Computed values

compound & symmetry & system & theory & result \\
\hline
Au$_{2}$CuGe$_{4}$ & R$\bar{3}$m & - & r²SCAN & electronic DOS in a window of about ±0.2 eV centered on the Fermi energy 0.378 states/eV per atom \\
Sn3S4Te2 & P3m1 & +2% biaxial strain in the (0001) plane, other dimensions held & SCAN+rVV10 & electronic DOS in a window of about ±0.2 eV centered on the Fermi energy 0.234 states/eV per atom; strain energy per atom 7.376 meV/atom; mean biaxial stress (tension positive) 2.273 GPa \\
TaFe$_{6}$Ga & P4/mmm & under uniaxial strain of +3% in the [001] direction, other dimensions fixed & GGA-PBEsol & electronic DOS in a window of about ±0.2 eV centered on the Fermi energy 0.657 states/eV per atom; spin polarization P close to the Fermi level -52.38 %; highest spin moment of any atom 2.157 μB; stress along the uniaxial loading direction (positive for tension) 7.704 GPa \\
TaSnS3Se & Pm & - & r2SCAN+rVV10 & electronic DOS in a window of about ±0.2 eV centered on the Fermi energy 0.392 states/eV per atom \\